{"formula": "monoclinic ZrO2", "sg": "P21/c", "case": "interstitial H next to interstitial H, charge +1, spin 1/2, about C1 symmetry, nucleus: Zr with 7 O at 2.07 to 2.27 Å, 3.25 Å from the atom with the most spin", "xc": "PBEsol on HSE06 geometries", "remark": "this charge is never the stable one", "spin-up minus spin-down electron count in the atom's Voronoi cell [electrons]": 0.127}
{"formula": "amorphous mixed oxide of indium, gallium and zinc in the atomic proportions 1:1:2", "case": "O atom (bonded to 1 Ga and 3 Zn; 3.93 Å from the defect) at interstitial H (charge -1; as H on metal; nearest metals Zn at 1.7 Å, In at 1.9 Å, Zn at 2.3 Å, Zn at 2.9 Å and Ga at 3.1 Å)", "xc": "DFT (r2SCAN)", "remark": "such values missed their lab check; a learned potential made the glass; usually not the lowest form at this charge; includes a lasting rearrangement of the glass; the sign means little, as η is near 1", "¹⁷O quadrupole coupling C_Q (eQV_zz/h) [MHz]": -2.40, "quadrupolar asymmetry parameter ηQ": 0.97}